Calculated properties

[PBE] Ti2RuCN2 (Imm2): calculated bandgap = 0.00 eV